DFT results

ordered CdS0.25Se0.5Te0.25 in I-42m, #121 by DFT (LDA) => hole mass (harmonic mean over directions) 0.153 m_e
C7H4Cl2O in P2_1, #4, -3% isotropic strain within the (001) plane by r2SCAN+D4 (remark: doubtful) => hole mass (harmonic mean over directions) 2.574 m_e
Y3O4At in P4/mmm, #123 by DFT-PBEsol => hole mass (harmonic mean over directions) 1.143 m_e, median energy of the optical transitions 6.679 eV
hafnium trisulfide in P2_1/m, #11, uniaxial ε_[100] = +3%, ε⊥ = 0 by TASK => hole mass (harmonic mean over directions) 0.850 m_e
ordered K2CuAs0.5Sb0.5 in Amm2, #38, -2% [100] uniaxial strain by DFT-PBEsol => hole mass (harmonic mean over directions) 1.629 m_e
MgZn3Hg2Te6 in C2, #5, -0.8% isotropic strain within the (001) plane by DFT-r2SCAN => hole mass (harmonic mean over directions) 0.235 m_e, energy relative to the unstrained cell 0.703 meV/atom, mean in-plane stress, positive in tension -0.414 GPa
ICl3 in P-1, at 1.5 GPa by rev-vdW-DF2 => hole mass (harmonic mean over directions) 2.084 m_e
beryllium telluride in F-43m, #216, +2.4% [110] uniaxial strain by GAM => hole mass (harmonic mean over directions) 0.288 m_e, energy relative to the unstrained cell 3.721 meV/atom, uniaxial stress, positive in tension 2.124 GPa
C7H8N4Te in P2_1, #4, -2% isotropic strain within the (010) plane by HSE06+D3 (remark: doubtful) => hole mass (harmonic mean over directions) 6.567 m_e
CaMgPb2P4 in I-4, #82 by DFT-r2SCAN => hole mass (harmonic mean over directions) 0.335 m_e
orthorhombic potassium aluminate, (001)-plane biaxial strain: +1.6%, cell clamped out of plane by DFT (LDA) (remark: doubtful) => hole mass (harmonic mean over directions) 3.735 m_e
CH3N3O2Se in P-1, #2, +1.6% isotropic strain within the (010) plane by rVV10 => hole mass (harmonic mean over directions) 3.748 m_e, energy relative to the unstrained cell 0.453 meV/atom, mean in-plane stress, positive in tension 0.362 GPa
Si3CO8 in C2, #5 by PBEsol+D3(BJ) (remark: doubtful) => hole mass (harmonic mean over directions) 5.415 m_e
ferrous pyrophosphate in C2/m, #12 by DFT-PBEsol (remark: doubtful: the gap is so narrow that the bands may be inverted) => hole mass (harmonic mean over directions) 5.167 m_e
thiourea in P2_1/c, #14, external pressure of 8 GPa by r2SCAN+D3(BJ) => hole mass (harmonic mean over directions) 1.283 m_e
ordered CdS0.2Se0.2Te0.6 in R3m, #160 by DFT-r2SCAN => hole mass (harmonic mean over directions) 0.231 m_e
YAlO2S in P4mm, #99 by LAK (remark: doubtful) => hole mass (harmonic mean over directions) 0.856 m_e
K2NiF4-type strontium orthotitanate, +1% isotropic strain within the (001) plane by DFT (LDA) => hole mass (harmonic mean over directions) 1.492 m_e
Pb2AlNbO6 in Fm-3m, #225, uniaxial ε_[110] = +2.4%, ε⊥ = 0 by DFT-r2SCAN => hole mass (harmonic mean over directions) 0.452 m_e, energy relative to the unstrained cell 6.421 meV/atom, uniaxial stress, positive in tension 7.372 GPa
C22H12O2 in P1, #1 by DFT (LDA) => hole mass (harmonic mean over directions) 3.563 m_e
ordered In0.5Al0.5P0.5As0.5 in P3m1, #156 by DFT-PBEsol => hole mass (harmonic mean over directions) 0.179 m_e
SrTaBiO6 in P312, #149 by LMBJ => hole mass (harmonic mean over directions) 5.774 m_e
C4H10Se in P1, #1, +0.5% isotropic strain within the (010) plane by TASK => hole mass (harmonic mean over directions) 4.497 m_e
NaLiGeTeO6 in R3 by WC => hole mass (harmonic mean over directions) 4.639 m_e